Calculated properties

Formula; Space group; Case; Theory; Remark; ΔH_f (E_F = E_VBM + E_g/2) [eV]
Sr2NF; Fd-3m, No. 227; Sr vacancy, Δμ at the growth limit of lowest defect ΔH_f; r2SCAN with HSE06 band edges; -; 3.20
rutile TiO2; -; substitutional Ag impurity at the Ti site, Δμ at the growth limit of lowest defect ΔH_f; r2SCAN with HSE06 band edges; -; 2.70
DyBa2SbO6; Fm-3m, No. 225; H in an interstitial position, Δμ at the growth limit of lowest defect ΔH_f; r2SCAN with HSE06 band edges; -; 1.52
AgBaSb; P6_3/mmc, No. 194; substitutional Sr impurity at the Ag site, Δμ at the growth limit of lowest defect ΔH_f; r2SCAN+rVV10 with HSE06 band edges; -; 1.49
SnMgP2; I-42d, No. 122; Mg vacancy, Δμ at the growth limit of lowest defect ΔH_f; r2SCAN with HSE06 band edges; further charges may be stable; 2.68
InGa3N4; P-43m; C on N's site, in equilibrium with the phases into which the crystal would decompose; r2SCAN with HSE06 band edges; -; 3.15
ordered Cd0.25Zn0.75O; Pmn2_1, No. 31; substitutional Tb impurity at the Cd site, Δμ at the growth limit of lowest defect ΔH_f; r2SCAN with HSE06 band edges; further charges may be stable; -0.64
SrSeO3; P2_1/m, No. 11; substitutional Cl impurity at the O site, 2e site, x = 0.83, y = 0.25, z = 0.89, in the growth limit that most favours the defect; r2SCAN with HSE06 band edges; -; 2.02
ordered Mg0.25Hg0.75S; P-43m, No. 215; S vacancy, Δμ at the growth limit of lowest defect ΔH_f; r2SCAN+rVV10 with HSE06 band edges; -; 0.91
Cu3Tb3Sb4; I-43d, No. 220; substitutional O impurity at the Sb site, Δμ at the growth limit of lowest defect ΔH_f; r2SCAN with HSE06 band edges; -; 3.97
orthorhombic CaGe2O5; -; Ca vacancy, Δμ at the growth limit of lowest defect ΔH_f; r2SCAN with HSE06 band edges; further charges may be stable; 3.36
chalcopyrite InAgS2; -; substitutional Sr impurity at the Ag site, Δμ at the growth limit of lowest defect ΔH_f; r2SCAN with HSE06 band edges; -; 0.76